DFT results

a collision-limit estimate on ωB97M(2)//PBE0-D3(BJ) gives the gas-phase reaction MoCl3(OH)2 → MoCl2(OH)2 + Cl (remark: not checked against measurements) an upper bound on log10(k∞/s⁻¹) at 200 °C of -10.2, an upper bound on log10(k∞/s⁻¹) at 300 °C of -5.5 and an upper bound on log10(k∞/s⁻¹) at 400 °C of -2.1. r2SCAN+rVV10 gives Mo(110) under a methylated silica monolayer that faces it with 2 metal-bound oxygens and 2 hydroxyl groups per Si8O12 cell (a model of a low-k dielectric) (remark: not checked against measurements; an idealized interface) an energy gained as the hydroxylated monolayer bonds to the metal and releases H2 (positive if favorable) of 0.803 J/m².